First-principles data

r²SCAN predicts that Mn5As in Cmmm, no. 65 (remark: doubtful: it relaxed to a cell whose proportions differ from the given one's by over 8%; without LO-TO splitting) has a top zone-centre optical mode of 237 cm-1.
rVV10 gives TlSiS3 in P-31m, no. 162 (remark: without LO-TO splitting) a top zone-centre optical mode of 492 cm-1.
r2SCAN+SOC gives Sr2CuZn in R3m a formation energy from the elements of -0.15 eV atom⁻¹.
GGA-PBEsol predicts that CsRbNa2Se2 in P4mm, no. 99 has a harmonic mean of the directional hole effective masses of 1.053 mₑ, a shear modulus (VRH average) of 10.19 GPa, a VRH-averaged elastic modulus E of 26.21 GPa, an elastic stiffness coefficient c11 of 37.68 GPa and an elastic stiffness coefficient c12 of 7.32 GPa.
PET-OMAD-S (machine-learned potential) gives InGa3AlP5 in R3m (remark: without LO-TO splitting) a top zone-centre optical mode of 439 cm-1.
DFT-LDA gives gray antimony (Sb) (ε_biax = +1% in the (11-20) plane) a minimum optical phonon frequency ω_min at the Γ point (imaginary modes negative) of 101.3 cm-1.
Experimentally, MgSe (rock salt, Fm-3m) has a refractive index of 2.44 (at 589 nm). HSE06+BSE gives MgSe in P4/nmm, no. 129 a real part of the complex refractive index at 589 nm with excitonic effects of 2.606.
HSE predicts that ScPtRhZn in I-4m2, no. 119 has a calculated electronic band gap of 0.00 eV.
r2SCAN+rVV10 gives Ge2Sn2S3Te in Amm2, no. 38 a minimum optical phonon frequency ω_min at the Γ point (imaginary modes negative) of -164.6 cm-1.
r²SCAN gives Zr3Nb5Pd2 in Amm2 a calculated electronic band gap of 0.00 eV.
GGA-PBEsol gives In2SbGaAlAs5 in Cm, no. 8 a calculated electronic band gap of 0.18 eV.
GGA-PBEsol gives Sc2S2O6ClF in Pm, no. 6 a minimum optical phonon frequency ω_min at the Γ point (imaginary modes negative) of 67.70 cm-1, an ε∞ (isotropic average) of 3.243 and a long-wavelength index of refraction (isotropic average) of 1.801.
LAK predicts that Mo2SiGe in Amm2, no. 38 has a calculated electronic band gap of 0.00 eV.
GGA-PBEsol predicts that KGaF3 in P-1, no. 2 has a Debye temperature derived from elastic moduli of 207.2 K.
GGA-PBEsol gives CsAsS2 in R-3m, no. 166 a Debye temperature derived from elastic moduli of 290.7 K.
r²SCAN predicts that CsLiTeCl6 in P312, no. 149 (4 GPa) has a minimum optical phonon frequency ω_min at the Γ point (imaginary modes negative) of -43.16 cm-1, an ε∞ (isotropic average) of 3.480, a long-wavelength index of refraction (isotropic average) of 1.866 and an optical birefringence (extraordinary minus ordinary) of -0.046.